1. reduced-density amorphous InGaZnO4 (ρ = 5.53 g cm⁻³), H atom (neighbours In at 1.73 Å (which has 4 O); nearest O at 2.27 and 2.79 Å) at an O vacancy holding one H (charge +1; as H on metal; the missing O was bonded to 3 Ga and 1 Zn; nearest metals Ga at 2.1 Å, Zn at 2.2 Å, Ga at 2.4 Å, Ga at 2.5 Å and Ga at 3.1 Å): LAK on r2SCAN geometries (remark: such values missed their lab check, which had only other elements; a learned potential made the glass; the structure isn't a minimum in HSE06) quadrupole coupling C_Q of ²H 0.056 MHz, field-gradient asymmetry η 0.05